Simulation summary

* palmierite-type Ba3Nb2O8 [R-3m], Sr substituting for Ba (4-fold site), 1 in 6: r²SCAN lattice parameter a 6.038 Å, length of lattice vector c 21.14 Å, avg. dopant–NN distance (4 neighbors) 2.572 Å, per-atom volume change ΔV/V_0 -1.800 %
* Ca2CuO3 [Immm], Bi substituting for Cu, 20% Bi: vdW-DF-cx near-Fermi-level density of states (DOS, window half-width ≈ 0.4 eV) 0.166 states/eV per atom
* Ge₅Si₃C₂(010) slab [#44], 5.4 Å thin film: LDA WF 4.8 eV
* HfPt₂S₃Se₃ [#156], Te(Se) defect (site 2 of 3), 1 out of 12: PBEsol (remark: doubtful: it includes the strain energy of another functional's geometry) ΔE_sub 0.7 eV